{"formula": "Mg4CuAu3", "sg": "R-3m", "xc": "DFT-r2SCAN", "spectral width of the hyperbolic regime [eV]": 0.00, "mean imaginary part of the interband dielectric function from 800 to 2500 nm": 28}